amorphous oxide with a metal composition of In:Ga:Zn = 1:3:2, Zn atom (bonded to 4 O; 3.54 Å from the defect) at an O vacancy (charge 0; the missing O was bonded to 1 In, 1 Ga and 1 Zn; nearest metals Ga at 1.4 Å, Zn at 1.6 Å, In at 2.4 Å, Ga at 3.1 Å and In at 3.4 Å) by r2SCAN (remark: such values missed their lab check; a learned potential made the glass) => nuclear quadrupole coupling constant C_Q of ⁶⁷Zn 25.5 MHz, EFG asymmetry parameter η 0.44
SiCl$_{4}$* → SiCl$_{3}$* + Cl* on C49 TiSi$_{2}$(021) (Si-terminated, a < c < b setting) by harmonic transition-state theory on rev-vdW-DF2 (remark: this method missed its lab check on barriers; DFT didn't follow the whole path) => log10 of the forward rate constant in s⁻¹ at 200 °C 6.8, log10 of the forward rate constant in s⁻¹ at 300 °C 7.8, log10 of the forward rate constant in s⁻¹ at 400 °C 8.4, log10(k$_{rev}$/s⁻¹) at 300 °C, per site at unit coverages -2.6, log10 of the reactive uptake coefficient per gas-surface collision at T = 300 °C -5.2
amorphous InGaZnO$_{4}$ with a low mass density of 4.75 g cm⁻³, In atom (with a share of the trapped electrons; neighbours O at 2.07, 2.30 and 2.31 Å; nearest metal In at 2.80 Å; 1.41 Å from the defect) at an O vacancy holding one H (charge -1; as H on metal; the missing O was bonded to 2 In and 1 Zn; nearest metals In at 1.4 Å, In at 2.4 Å, Zn at 2.6 Å, Ga at 3.1 Å and In at 3.7 Å) by r2SCAN (remark: such values missed their lab check, which had only other elements; a learned potential made the glass; metals trap two of the electrons, and in HSE06 such forms are almost never as stable as charge +1) => ¹¹⁵In C_Q -405 MHz, EFG asymmetry parameter η 0.17
the reaction CH3N(CH2)CH3* → CH3N(CH)CH3* + H* on W(110) by RPBE//rev-vdW-DF2 (remark: not checked against measurements) => reaction energy with each species adsorbed separately -0.47 eV
ScAl7N8 (space group Cm), W on Al's site, an ordered alloy, on the 2a site with 4 N neighbours at a mean 1.91 Å by DD-RSH-CAM => d$_{NN}$(W–N) at q = 0 2.00 angstrom, W dopant offset from the lattice site at q = 0 0.26 angstrom, d$_{NN}$(W–N) at q = -1 1.98 angstrom, W dopant offset from the lattice site at q = -1 0.28 angstrom, d$_{NN}$(W–N) at q = -2 2.04 angstrom, W dopant offset from the lattice site at q = -2 0.33 angstrom
gas-phase dissociation BMe(OMe)2 → BMe(OMe) + OCH3 by CCSD(T)//ωB97X-D3(BJ) (remark: not checked against measurements) => D_0 5.79 eV
the gas-phase dissociative ionization e⁻ + GaFI2 → GaI2⁺ + F + 2 e⁻ by CCSD(T)//ωB97X-D3(BJ) (remark: not checked against measurements) => E$_{th}$ (thermochemical, 0 K) 12.47 eV
Mo (space group Im-3m), Cu on Mo's site at the ⟨100⟩ edge dislocation, Burgers vector ⟨100⟩, line along ⟨011⟩, glide plane (011), one defect per 8.9 Å of line by PBEsol => distance between Cu and its closest neighboring atom at the core 2.51 angstrom, Löwdin charge on Cu at the dislocation core 0.62 e, distance r from the core center, most stable site 1.7 angstrom, excess Voronoi volume of its most stable site in the clean dislocation core -6.2 %
H-terminated Si(100)-(2×1), one H per dimer atom, etch step (*Si)2(*SiH)SiH + HBr(g) → (*Si)2(*SiH)SiBr + H2(g) (HBr replacing H), in-plane supercell area: 1.18 nm2 by r2SCAN+rVV10 (remark: this method missed its lab check on barriers) => reaction barrier with respect to the adsorbed reactant 1.11 eV, relative energy of the transition state, with the separated reactants as zero 0.94 eV, activation energy of the reverse reaction, measured from the adsorbed products 1.89 eV, overall barrier including desorption (largest rise from any state to a later one) 1.11 eV
gaseous H3PO4, name: phosphoric acid by r2SCAN-D4//ωB97X-D3(BJ) (remark: this method's mean absolute error is over its lab check's limit) => vertical IE 11.11 eV
initial complex formed by NbF$_{5}$ and SiH$_{2}$Cl$_{2}$ en route to Nb(SiHCl$_{2}$)F$_{4}$ and HF via gas-phase silylation, multiplicity: singlet by ωB97X-D3(BJ) => S − ΣS(free reactants) at 298 K, 1 bar -146.9 J/(mol K), Nb···Cl separation in the additional bonding contact between the reactants 2.79 angstrom, Mayer bond order for the additional inter-reactant Nb-Cl bond 0.35, Hirshfeld charge of the first reactant fragment -0.15 e
gas-phase fragmentation [CHClI$_{2}$]⁺ (rearranged structure) → [CHClI]⁺ + I by ωB97M-V//ωB97X-D3(BJ) (remark: not checked against measurements) => ΔE of dissociation at 0 K 0.62 eV
cubic rocksalt (B1) GaN with calcium and germanium substituting 8.33% and 8.33% of the cations, respectively, zero pressure, one Ga$_{40}$Ca$_{4}$Ge$_{4}$N$_{48}$ SQS by r2SCAN+rVV10 (remark: this method missed its lab check) => ΔE relative to wurtzite 702.3 meV per formula unit
cubic NiSi$_{2}$ (space group No. 225), free-standing (111) slab, 1.24 nm thick,, conduction along [10$\bar{1}$] at 300 K, slab of 12 atomic layers cleaved to leave Si 0.78 Å above the underlying Ni plane on each face, ordered array of 8 O adatoms per nm² on the upper face by PBEsol on rescaled r2SCAN geometries (remark: not checked against measurements) => conductance per unit width in the ballistic limit (Fermi energy shifted by -0.2 eV) 4.83 G₀/nm, conductance per unit width in the ballistic limit (Fermi energy shifted by -0.1 eV) 5.98 G₀/nm, conductance per unit width in the ballistic limit (Fermi energy shifted by +0.1 eV) 7.36 G₀/nm, conductance per unit width in the ballistic limit (Fermi energy shifted by +0.2 eV) 7.11 G₀/nm
α-cristobalite SiO2(101) with 4.9 Si-CH3 per nm², band of the antisymmetric deformation of CH3 bonded to Si (16 modes per cell), slab model with a cell area of 1.6 nm² by r2SCAN+rVV10 (remark: such values missed their lab check in r2SCAN+rVV10) => harmonic vibrational frequency (intensity-weighted average) 1431 cm^-1, ω$_{harm}$ (D in place of H) 1033 cm^-1
amorphous oxide with a metal composition of In:Ga:Zn = 1:1:2, O atom (neighbours Ga at 1.80 Å (which has 4 O), Ga at 2.06 Å (6 O), In at 2.11 Å (5 O); 3.51 Å from the defect) at an O vacancy (charge 0; the missing O was bonded to 1 In, 1 Ga and 2 Zn; nearest metals Zn at 1.6 Å, Zn at 1.7 Å, In at 2.1 Å, Ga at 2.9 Å and Ga at 3.7 Å) by LAK ΔSCF on r2SCAN geometries (remark: not checked against measurements; a learned potential made the glass; includes a lasting rearrangement of the glass) => ΔE$_{B}$(O 1s) with respect to the pristine-film O average -0.14 eV
gas-phase reaction Ir(acac)(chd) + H2 → IrH(chd) + Hacac, acac: acetylacetonato, chd: 1,3-cyclohexadiene by ωB97M-V//PBE0-D3(BJ) (remark: not checked against measurements) => heat of reaction at 298 K (ΔH, negative if exothermic) 158.2 kJ/mol, ΔG$_{r}$ at 298 K and 1 bar 133 kJ/mol, ΔG$_{r}$ at 500 K and 1 bar 115 kJ/mol, ΔG$_{r}$ at 700 K and 1 bar 97 kJ/mol
gaseous MoF4(NH2)⁻, triplet, anion of: amidotetrafluoromolybdenum by r2SCAN-D4//ωB97X-D3(BJ) (remark: the singlet is spin-contaminated, so the true gap is probably about twice this) => E$_{el}$(S = 0) − E$_{el}$(S = 1) 0.37 eV
0.25 ML O(fcc)/Ir(111)-(2×2), surface Ir atom (bonded to 9 Ir, and to Cl of the adsorbate; 1.2 Å below the adsorbate-free surface's top heavy atom; one of 2 alike) beside intact adsorbed SiHCl3, θ = 0.98 nm⁻² by r2SCAN+rVV10 (remark: partly dissociated, with a bond stretched by over 18%; at best metastable, as a reacted form is lower) => shortest Ir-Ir bond distance 2.69 angstrom, largest bonded Ir–Ir distance 2.75 angstrom, Ir–Cl bond length to the adsorbate 2.40 angstrom
gaseous Al(CF3)Cl2, name: dichloro(trifluoromethyl)aluminium by ωB97X-D3(BJ) => r(Al-C) 2.009 angstrom, center–ligand internuclear distance R(Al–Cl) 2.064 angstrom, smallest C–Al–Cl bond angle 118 °, maximum C–Al–Cl valence angle 119 °, angle between two Al–Cl bonds 123 °
gaseous Fe(C4H6)(CO), name: (butadiene)(carbonyl)iron by r2SCAN-D4//ωB97X-D3(BJ) (remark: not checked against measurements; the double hybrid and the other functionals disagree) => adiabatic electron affinity E$_{ea}$ 0.97 eV
F/Al(100) with 6.3 F atoms nm⁻² adsorbed on the originally clean surface, in-plane supercell area: 1.27 nm2 by rev-vdW-DF2//r2SCAN+rVV10 (remark: a rebuilt layer, which a real surface needn't reach; r2SCAN+rVV10 missed its lab check on level shifts) => electron work function 5.34 eV, change in surface work function compared with the surface before modification 0.90 eV
BuNH2 adsorbed on 4H-SiC(0001), with one OH on each top Si atom, undissociated, 1.02 molecules/nm² by rev-vdW-DF2//r2SCAN+rVV10 (remark: not checked against measurements; an idealized termination) => adsorption energy (negative if bound) -0.70 eV
GaAs (space group No. 216), ordered substitutional alloy with Si occupying 1/8 of the As sites, Ga$_{8}$As$_{7}$Si (F$\bar{4}$3m), uncharged cell by RPBE => average cell edge a reduced to the host unit cell 5.794 angstrom